PbCrO$_{3}$ (No. 221), at the lattice parameters of PbVO$_{3}$ / PBEsol / density of states within about 0.2 eV of the Fermi energy 0.614 states/eV per atom / degree of spin polarisation around E$_{F}$ 99.97 % / maximum local spin moment 1.849 Bohr magnetons [experiment: unstrained PbCrO3 (cubic perovskite, Pm-3m): ordered moment = 2.1 μB (for Cr)]
InBNP (No. 25) / vdW-DF-C09 / density of states within about 0.2 eV of the Fermi energy 0.299 states/eV per atom
CuO (No. 186) / rev-vdW-DF2 / density of states within about 0.2 eV of the Fermi energy 1.159 states/eV per atom / average electron speed at the Fermi level 2.224 10⁵ m/s / total energy with respect to the P4/nmm structure -19.82 meV per atom
Re$_{2}$S$_{3}$Se, sheet / WC / density of states within about 0.2 eV of the Fermi energy 0.250 states/eV per atom
FeB$_{3}$N$_{4}$ (No. 187), pressure: 0.5 GPa / GFN1-xTB (tight binding) / density of states within about 0.2 eV of the Fermi energy 0.139 states/eV per atom
RuNi (No. 166), biaxially strained by +2% in the (0001) plane / PW91 / density of states within about 0.2 eV of the Fermi energy 1.459 states/eV per atom
Ba$_{2}$OsAlS$_{6}$ (No. 225) / TPSS / density of states within about 0.2 eV of the Fermi energy 0.786 states/eV per atom
CrTaN$_{2}$ (No. 8), at the lattice parameters of CrMoN$_{2}$ / AM05 / density of states within about 0.2 eV of the Fermi energy 0.502 states/eV per atom / average electron speed at the Fermi level 4.058 10⁵ m/s / degree of spin polarisation around E$_{F}$ 8.78 % / maximum local spin moment 0.402 Bohr magnetons